Calculated properties

tetragonal La2CoO2S2 (P42/nmc) | DFT-r2SCAN | E_form -2.56 eV atom⁻¹